Simulation summary

Calculations on PbCdI4 (C2/m, #12) with r²SCAN+D3(BJ) yield an electron effective mass m* of 0.42 mₑ.
With SG4, we obtain for a Se(Te) center (next to 3 Hg and 1 Mg) in MgHg2STe2 (Cm, #8) (1 in 12) (remark: doubtful: it includes the strain energy of another functional's geometry) a substitutional energy of -0.28 eV.
Calculations on a (101)-oriented film of TaCu5 (about 10 Å thick ({301} on the underlying tetragonal axes), with Rh for the outermost Cu) with HSE yield a calculated Eg of 0.00 eV.
Calculations on the (110) surface plane of CoNi3Cu2 (P4mm, #99) (3.5 Å film) with r²SCAN yield an average nearest-neighbor distance of 2.369 Å, a slab thickness between the outermost nuclei of 1.769 Å and a shortest nearest-neighbor distance of 2.322 Å.
With HSE, we obtain for Ga5Al3As8 (P-4m2, #115) a calculated largest energy gap near the Fermi level of 1.812 eV and a calculated energy separation between the highest filled and lowest empty states of 1.812 eV.
With HSEsol, we obtain for the (110) surface plane of SrCuGe (I4_1md, #109) (7.6 Å film) (remark: doubtful: it includes the strain energy of another functional's geometry) a surface energy of 0.90 J/m².
Calculations on Ru4SiGe (Pmn2_1, #31) with BEEF-vdW yield an electronic density of states near the Fermi level (within about 0.4 eV) of 0.896 states/eV per atom and a ΔE_mix vs. Pnma Ru2Si and Pnma Ru2Ge of 8.322 meV per atom.
Calculations on the (100) surface plane of Hf3Se (I-4, #82) (10.8 Å film) with GGA-PBEsol yield an electron work function of 3.46 eV.